Computed values

[harmonic transition-state theory on r2SCAN+rVV10//rev-vdW-DF2] Mo(CH₂CHCH₂)₂(a) → Mo(CH₂CHCH₂)(CH₂CHCH)(a) + H(a) on the Mo(110) facet (remark: the same calculation in rev-vdW-DF2 missed its lab check on barriers): log10 k_fwd (s⁻¹) at 200 °C = 7.3, log10 k_fwd (s⁻¹) at 300 °C = 8.4, log10 k_fwd (s⁻¹) at 400 °C = 9.1, log10 of the site-normalized backward rate constant in s⁻¹ at unit coverages, 300 °C = 7.2
[harmonic transition-state theory on r2SCAN+rVV10//rev-vdW-DF2] reaction Ru(dmbd)(CO)3* → Ru(dmbd)(CO)2* + CO* on Ru(0001) precovered with 10.1 H per nm², 1.59 nm² cell, dmbd: 2,3-dimethylbutadiene (remark: the same calculation in rev-vdW-DF2 missed its lab check on clean surfaces' barriers; the search may have missed a lower arrangement of the layer; may be too fast, as any rise to the separated fragments isn't counted): log10 k_fwd (s⁻¹) at 200 °C = 11.8, log10 k_fwd (s⁻¹) at 300 °C = 12.1, log10 k_fwd (s⁻¹) at 400 °C = 12.2, decadic logarithm of the reactive sticking coefficient at 300 °C in the absence of blocking by the layer = 0.0